- monoclinic zirconium(IV) oxide (space group #14), lanthanum dopant on a zirconium site neighboring the oxygen vacancy, charge +2, spin 1/2, on the O site with 3 Zr at a mean 2.09 Å, about C1 symmetry, nucleus: Zr with 7 O at 2.04 to 2.62 Å, 2.62 Å from the atom with the most spin: r2SCAN on HSE06 geometries e²qQ/h (⁹¹Zr) -52.7 MHz, N↑ − N↓ in the atom's Voronoi cell -0.004 electrons